Calculated properties

- Mg2C (Fm-3m), interstitial P: the study of a defect (r²SCAN, against HSE06's band edges) mid-gap defect formation energy in the most favourable chemical-potential limit 4.87 eV, midgap interstitial formation energy E_form relative to the elemental phase 2.81 eV
- rhombohedral CaMgTi₂O₆ (R3), Cl interstitial defect: the study of a defect (r²SCAN, against HSE06's band edges) mid-gap defect formation energy in the most favourable chemical-potential limit 5.21 eV, chlorine interstitial defect formation energy relative to the pure element, with the Fermi level at midgap 4.01 eV